Computed values

crystal & symmetry & method & formation energy [eV/atom] & measured \\
\hline
antiperovskite Nd₃InC & - & DFT-r2SCAN & -0.47 & - \\
C18H16O3 & P21 & r2SCAN+rVV10 & -0.15 & - \\
tetragonal Nd₂Hf₂O₅S₂ & I4/mmm & DFT-r2SCAN & -3.40 & - \\
triclinic C₁₂H₁₇NO₃S & P1̄ & r2SCAN+rVV10 & -0.24 & - \\
monoclinic Ca₈Ga₂Ge & C2/m & DFT-r2SCAN & -0.39 & - \\
LaPtZnGe2 & P4/nmm & DFT-r2SCAN & -0.85 & - \\
rhombohedral Na₆AlF₁₂ & R3̄ & DFT-r2SCAN & -2.70 & - \\
Sr2LaMg9 & R-3m & DFT-r2SCAN & -0.08 & - \\
hexagonal NdAuSn & P6₃/mmc & DFT-r2SCAN & -0.88 & - \\
monoclinic Bi₂AlS₄Cl & C2/m & r2SCAN+rVV10 & -0.84 & - \\
monoclinic PbHS & P2₁/c & r2SCAN+rVV10 & -0.39 & - \\
C11H11N3O2 & P-1 & r2SCAN+rVV10 & -0.03 & - \\
monoclinic VGa & P2₁/m & DFT-r2SCAN & -0.30 & - \\
orthorhombic NiRhVS₄ & Imma & DFT-r2SCAN & -0.79 & - \\
tetragonal Ta₃Si₂ & P4/mbm & DFT-r2SCAN & -0.61 & - \\
triclinic C₁₆H₂₂O₂ & P1̄ & r2SCAN+rVV10 & -0.15 & - \\
K2Ag(CO3)2 & C2/m & DFT-r2SCAN & -1.50 & - \\
tetragonal Hf₂CoCu & P4/mmm & DFT-r2SCAN & -0.25 & - \\
LaRhPd2Al4 & R-3m & DFT-r2SCAN & -0.86 & - \\
hexagonal BaLa₂In₆ & P6/mmm & DFT-r2SCAN & -0.60 & - \\
monoclinic Mo₄O₁₁ & Cc & r2SCAN+U & -1.93 & Mo4O11 (phase not stated): formation enthalpy -2809.3 kJ/mol (298 K) \\
monoclinic Ce₅NdN₆ & C2/m & DFT-r2SCAN & -1.69 & - \\
cubic NiInGa & F4̄3m & DFT-r2SCAN & -0.20 & - \\
orthorhombic MnNi₂Rh₃ & Cmmm & DFT-r2SCAN & -0.11 & - \\
aurivilliusite (Hg₂OI) & - & r2SCAN+rVV10 & -0.38 & - \\
rhombohedral Cs₈HI₄Br₃ & R3̄m & r2SCAN+rVV10 & -1.66 & - \\
tetragonal LaNi₃Ga₄ & P4/mmm & DFT-r2SCAN & -0.45 & - \\
monoclinic Sr₂Ca₂Ga₃ & C2/m & DFT-r2SCAN & -0.39 & - \\
CaMgCd4 & C2/m & DFT-r2SCAN & -0.23 & - \\
monoclinic C₁₄H₈Cl₂F₄Hg₂O₂ & Cc & r2SCAN+rVV10 & -0.41 & - \\
tetragonal Y₅RuCu₄ & P4/mmm & DFT-r2SCAN & -0.26 & - \\
monoclinic ordered La₃SbTe₀.₅S₁.₅ & C2/m & r2SCAN+rVV10 & -2.02 & - \\